DFT results

| Compound | Case | Method | Remark | Result |
|---|---|---|---|---|
| β-phase Si3N4 (0001) surface with areal densities of 6.0 NH2/nm² and 6.0 NH/nm² | cell's unreacted N-H bonds (16, held in place) around the step N-HfCl3* + NH3 → N-HfCl2(NH2)* + HCl (earlier: HfCl4 binds at N-H and loses Cl as HCl), supercell cross-section 1.5 nm² | PBEsol Born charges | not checked against measurements; the product may have lower forms; rough, from few k-points | combined infrared band strength of their stretches following the step, for polarisation normal to the surface 108 km/mol |
| hydrogen transfer to the surface (CH2* → CH* + H*) on Si-terminated CoSi2(111) with an initial Si adatom density of 16.1 nm⁻² | cell cross-section 1.12 nm^2 | r2SCAN+rVV10//rev-vdW-DF2 | not checked against measurements | ΔE_rxn (species adsorbed separately) 0.51 eV |